DFT results

- InHgBi2Sb2 (No. 6): r²SCAN average distance from the Sb site to its 6 nearest neighbors 3.089 angstrom
- Ba2LaSbO6 (No. 12): r²SCAN average distance from the Sb site to its 6 nearest neighbors 1.999 angstrom
- La6Sb2Se3S (No. 5): r²SCAN average distance from the Sb site to its 6 nearest neighbors 3.165 angstrom
- GdSbO4 (P2/c): GGA-PBEsol average distance from the Sb site to its 6 nearest neighbors 2.025 angstrom
- Sb2Te2O7 (No. 12): HSE average distance from the Sb site to its 6 nearest neighbors 2.373 angstrom
- Na2SbInTe4 (No. 10): r²SCAN average distance from the Sb site to its 6 nearest neighbors 3.075 angstrom